First-principles data

Calculations on a Co interstitial (Coᵢ) in zinc-blende aluminum arsenide (space group F-43m) with DD-RSH-CAM (remark: this charge state isn't settled) yield a distance between Co and its nearest neighbor As in the +2 charge state of 2.49 Å, a distance between Co and its nearest neighbor Al in the +1 charge state of 2.55 Å and a distance between Co and its nearest neighbor Al in the 0 charge state of 2.53 Å.
With r²SCAN+rVV10//rev-vdW-DF2, we obtain for (CH₃)₃CN adlayer/β-Mo₂N(001) (Mo/N-terminated) (1.62 nm² of surface per periodic cell) (remark: not checked against measurements; the surface itself rearranges; a forced packing, past saturation) a mean formation energy per adsorbate at 4.9 per nm², referenced to CH₄(g), NH₃(g) and H₂(g) of 3.16 eV and a mean formation energy per adsorbate at 5.6 per nm², referenced to CH₄(g), NH₃(g) and H₂(g) of 3.78 eV.
Calculations on an Al atom (bonded to 2 C and Cl, and to O of the surface) of intact adsorbed AlMe2Cl on Mo(110) with half a monolayer of O adsorbed at three-fold hollows in a (2×1) pattern (coverage = 0.89/nm2) with r²SCAN on r²SCAN+rVV10 geometries (remark: at best metastable, as a reacted form is lower) yield a ground-state q_Bader(Al) of 2.31 e, a final-state partial charge on Al from Bader analysis, including the charge of the core hole of 2.41 e and a ΔN_Bader of the adsorbate (core-hole state minus ground state, overestimates charge transfer) of 0.40.
Calculations on the gas-phase reaction PtOCl⁻ → PtO + Cl⁻ with ωB97M-V//ωB97X-D3(BJ) (remark: not checked against measurements) yield a reaction energy for dissociation at 0 K of 3.32 eV.
With hybrid DFT (HSE06), we obtain for amorphous In-Ga-Zn oxide (In:Ga:Zn = 3:1:1) (remark: a learned potential made the glass) an In-projected weight of the highest occupied molecular orbital (HOMO) of 3 %, a Ga-projected weight of the highest occupied molecular orbital (HOMO) of 1 %, a Zn-projected weight of the highest occupied molecular orbital (HOMO) of 10 % and an O-projected weight of the highest occupied molecular orbital (HOMO) of 87 %.
Calculations on a free-standing (111) film of 5 cation layers cut from cubic P-43m ZrO2 (at +1.5% biaxial strain, bare, held to its symmetry) with r²SCAN+rVV10 (remark: the same calculation in HSE06 missed its lab check; keeps its phase only while its symmetry is held; the k-mesh can miss a band edge) yield a bulk-referenced ionization potential on the side with the higher vacuum level of 7.51 eV and an ionisation potential from the bulk valence band maximum at the lower-vacuum-level face of 7.43 eV.
Calculations on S-doped Σ5 (001) twist grain boundary in fcc Ir (one solute per 0.74 nm² of GB, occupying the Ir site that is most compressed) with DFT (r2SCAN) (remark: this method missed its lab check) yield an energy change on moving the solute from a substitutional site in bulk Ir to the segregation site of -0.19 eV.
Calculations on the first transition state in the aqueous cleavage of the Si-O bond of Si(OSiH3)2(SiH3)-OSiH3 (a cluster model of silicon's native oxide) by HF2⁻ (3 further explicit waters, etchant at 1 mol/L, associative path; at this point: Si-F forms) with ωB97M-V/SMD//B3LYP-D4 yield a Wiberg bond order (WBO) of the silicon–oxygen bond to the leaving group of 0.70, an IAO partial charge of the central Si of 1.51 e, a leaving O atom charge (IAO) of -1.00 e and a WBI(Si–F, forming) of 0.20.
Calculations on an isolated pair of neutral Mg and Ag atoms (lowest electronic state found, head-on collision, by centre-of-mass energy) with scalar-relativistic ωB97M-V (remark: not checked against measurements) yield a turning-point distance for a collision energy of 1000 eV of 0.514 Å and a turning-point distance for a collision energy of 3000 eV of 0.3438 Å.
Calculations on NH₃* → NH₂* + H* on Rh(111) precovered with 7.9 NH/nm² (1.01 nm² of surface per periodic cell) with RPBE//rev-vdW-DF2 (remark: the layer rearranges into a higher form than its reference, and a lower one may exist; it binds differently on the clean surface) yield a coverage-induced shift of the transition-state energy from its clean-surface value, both relative to the gas phase of 0.83 eV.
With DFT (r2SCAN), we obtain for a Pt interstitial (Ptᵢ) in beta-silicon nitride (space group P6₃/m) (total magnetic moment 1 μB for q = -1 and 0 μB for q = -2) (remark: one charge is never the lowest (negative U)) a ΔQ in the one-dimensional configuration coordinate diagram (-1/-2) of 1.40 amu^½ Å and a largest atomic displacement between the -1 and -2 charge states of 0.10 Å.
Calculations on a pseudomorphic Pt overlayer on clean TiC(100) (2-layer film) with r²SCAN+rVV10 yield a WF of 5.84 eV, a nearest-neighbor distance from the first layer to substrate C of 1.98 Å, a mean Bader charge per first-layer atom of -0.13 e, a magnitude of the Hirshfeld spin moment per top-layer atom of 0.00 μB and a first moment of the top layer's d-projected DOS relative to EF of -1.76 eV.
With r²SCAN+rVV10, we obtain for lanthanum–scandium co-doped tetragonal HfO₂ (P42/nmc), on 3.12% and 3.12% of cation sites respectively, with 1.56% of O sites vacant as compensation (relaxed lattice parameters and positions (zero stress), one Hf₃₀LaScO₆₃ SQS, no configurational averaging) (remark: the tetragonal cell is distorted, and is tetragonal only on average) an average Bader charge per La atom of 2.15 e, an average Bader charge per Hf atom of 2.73 e, an average Bader charge per Sc atom of 2.16 e and an average Bader charge per O atom of -1.37 e.
Calculations on the gas-phase dissociation AlH(OEt) → AlH + OEt with CCSD(T)//ωB97X-D3(BJ) (remark: not checked against measurements; a structure keeps a stray imaginary mode) yield a bond dissociation energy (BDE) at 0 K of 3.44 eV.
Calculations on a substitutional As impurity at the O site (As(O)) in periclase (magnesia) (charge state +1, 2 unpaired electrons, free-carrier scattering neglected, defect concentration 1 × 10²⁰ cm⁻³) with r²SCAN + T-matrix and Boltzmann transport (remark: this method missed its lab check on dopants that give free carriers; the defect's scattering is probably a little low; leaves out scattering by the defect's spin or reorientation) yield a lattice thermal conductivity κL at 200 K of 46.6 W/m·K, a lattice thermal conductivity κL at 400 K of 26.7 W/m·K and a lattice thermal conductivity κL at 600 K of 18.5 W/m·K.
Calculations on a C atom (in C6H17N3Si; bonded to 3 H and N; C-N 1.45 Å) of reacted SiH(NMe2)3 (split into C6H18N3Si (on W) and H (on W)) on bare W(110) (coverage 0.88 per nm²) with r²SCAN ΔSCF on r²SCAN+rVV10 geometries (remark: not checked against measurements; other products may be lower) yield an initial-state part of the C 1s shift (relative to C bonded to 3 H and N in gaseous SiH(NMe2)3, after adding the adsorbate-free surface's work function) of 1.14 eV.
With r²SCAN+rVV10, we obtain for Ti(NMe2)4 adsorbed on a free monolayer of h-BN (undissociated, 0.74 molecules/nm²) a minimum non-bonding separation of adsorbate H from surface B of 2.73 Å and a largest Δr(Ti–N) upon adsorption of -0.016 Å.
With DFT (r2SCAN), we obtain for an In atom (bonded to 5 O; to 4 O without the defect; 2.59 Å from the defect) at interstitial H (charge +1; as a hydroxyl; nearest metals In at 2.6 Å, Zn at 2.6 Å, In at 2.7 Å, In at 3.1 Å and In at 3.2 Å) in a-In-Zn-O (cation ratio In:Zn = 2:1) (remark: such values missed their lab check, which had only other elements; a learned potential made the glass; includes a lasting rearrangement of the glass) a QCC C_Q for In-115 of -117 MHz and an electric-field-gradient (EFG) asymmetry η of 0.26.
With ωB97M-V//ωB97X-D3(BJ), we obtain for gaseous ZnEt2(PMe3) (name: diethyl(trimethylphosphine)zinc) an E(cation, optimized) − E(cation, neutral geometry) of -0.98 eV.
Calculations on a homoepitaxial Co adatom on Co(0001) under 1.5% biaxial compressive strain with transition-state theory on r²SCAN+rVV10 with RPBE's prefactor (remark: not checked against measurements; only a scale, as the barrier is under 3 kT) yield a k_hop per path along the easiest direction (T = 25 °C) of 2.3e+11 s⁻¹, a k_hop per path along the easiest direction (T = 100 °C) of 3.7e+11 s⁻¹, a k_hop per path along the easiest direction (T = 250 °C) of 6.4e+11 s⁻¹ and a k_hop per path along the easiest direction (T = 400 °C) of 8.6e+11 s⁻¹.
Calculations on gaseous Bi(NH2)2⁺ (singlet, cation of: diamidobismuth) with ωB97X-D3(BJ) yield a stockholder (Hirshfeld) charge on Bi of 0.94 e and a charge on each amido ligand (Hirshfeld) of 0.03 e.
Calculations on an O atom (bonded to 3 In and 1 Ga; 3.86 Å from the defect) at an O vacancy holding one H (charge +1; as H on metal; the missing O was bonded to 2 In and 1 Ga; nearest metals Ga at 1.8 Å, In at 2.0 Å, In at 2.4 Å, Zn at 3.2 Å and Zn at 3.3 Å) in amorphous InGaZnO4 (cooled at 3 K/ps) with LAK on r²SCAN geometries (remark: such values missed their lab check; a learned potential made the glass) yield a NQCC C_Q for ¹⁷O of -2.48 MHz.
With DFT (PBEsol), we obtain for the (120) twin boundary in monoclinic HfO2 (remark: not checked against measurements; a lower structure may exist) a W_sep of 1.80 J m-2.
With HSE06 on r²SCAN+rVV10 geometries, we obtain for vacancy-compensated Mg-doped ZrO₂ (monoclinic, P21/c) with 3.12% Mg on cation sites and 1.56% vacancies on O sites (in-plane lattice fixed to the polar phase's (001) plane at -2% biaxial strain, most stable orientation of this phase, one Zr₃₁MgO₆₃ special quasirandom structure) (remark: not checked against measurements) a top of the occupied states relative to that of the polar orthorhombic Pca2_1 film, anion-aligned of -0.11 eV and a conduction band minimum relative to that of the polar Pca21 film (aligned at the anions) of -0.05 eV.
Calculations on the reaction Ta(NMe2)5 → C10H29N5Ta* + H* (by C-H scission; Ta(NMe2)5 = pentakis(dimethylamido)tantalum) at a full inhibitor layer of bis(dimethylamino)dimethylsilane (bound by SiMe2(NMe2)2 → SiC6H17N2* + ½ H2; 1.9 per nm²) on bare Ru(0001) (1.57 nm² cell, gas at 10 Pa) with transition-state theory on rev-vdW-DF2//r²SCAN+rVV10 (remark: not checked against measurements; a product has no bond to the surface, and might desorb; an unconfirmed saddle; the inhibitors move aside, over an unknown barrier; with estimated vibrations) yield a log10(k_rev/s⁻¹) at 250 °C of 5.6.
Calculations on near-interface oxygen vacancy in a-HfO₂/a-SiO₂ (d = 0.3 Å from interface 1 into a-HfO₂, first shell 1 Hf / 1 Si) with HISS (remark: one site in one model; a metastable level in HSE06; the same calculation in HSE06 missed its lab check) yield a +1/0 CTL referenced to the VBM of amorphous HfO₂ of 2.93 eV.
With CCSD(T)//ωB97X-D3(BJ), we obtain for the NFBr + Br⁺ + 2e⁻ channel in the electron ionization of gas-phase NFBr₂ (remark: not checked against measurements) a minimum energy thermochemically required for the reaction at 0 K of 12.83 eV.
Calculations on Ag diffusion via vacancies in tungsten semicarbide (space group P-31m) (replacing tungsten, with a tungsten-site vacancy as its partner) with PBEsol on r²SCAN geometries (remark: not checked against measurements; activation energies built on it missed their lab check) yield a migration energy along [001] of 3.25 eV, an upper bound on the migration barrier for three-dimensional diffusion of 3.51 eV and an energy of the highest solute–vacancy exchange transition state above the lowest-energy solute–vacancy pair of 2.62 eV.
Calculations on an In atom (bonded to 5 O; to 6 O without the defect; 2.45 Å from the defect) at an O vacancy (charge 0; the missing O was bonded to 2 In and 1 Ga; nearest metals Ga at 1.5 Å, In at 1.8 Å, In at 2.5 Å, Ga at 3.4 Å and Zn at 3.5 Å) in non-crystalline In–Ga–Zn oxide with [In]:[Ga]:[Zn] = 3:1:2 with DFT (r2SCAN) (remark: not checked against measurements; a learned potential made the glass; with the core hole its sign may differ) yield an initial-state contribution to the In 1s binding energy shift from the average over In atoms in the defect-free film of -0.29 eV and an initial-state In 1s core-level binding energy shift relative to the same atom in the defect-free structure of 0.13 eV.
Calculations on the reaction In-O + HF → In-F + H-O of one molecule with one In-O bond in amorphous In2O3 (at one 2.24 Å bond picked for a low transition state, with the attacked In bonded to 5 O, and the leaving O to 4 In at angles of 97°, 101° and 135° to the bond) with r²SCAN on r²SCAN+rVV10 geometries (remark: the same calculation in r2SCAN+rVV10 missed its lab check on reaction energies; a learned potential made the glass; other bonds change too; the search is unsure in glasses with a metal; the molecule falls apart with no barrier) yield an energy of reaction from the separated gas molecule and glass, negative when energetically favored of -0.60 eV.
Calculations on (O₂)_i in a-Ga₂O₃ with DD-PBE0 (remark: a learned potential made the glass; not checked against measurements, and a related check on crystals missed) yield a (0/-2) transition level SD over void-adjacent sites of 0.25 eV, a (0/-1) transition level SD over void-adjacent sites of 0.43 eV and a (-1/-2) transition level SD over void-adjacent sites of 0.38 eV.
Calculations on one HCl molecule in fluorine-doped silicate glass (SiOF) with 7 at% F (Si₃₆F₈O₆₈ supercell) with rev-vdW-DF2 on r²SCAN+rVV10 geometries (remark: not checked against measurements; the glass is a bond-switching model) yield a median over 5 cells of the minimum solution energy (relative to the free gas, negative if bound) of -0.38 eV.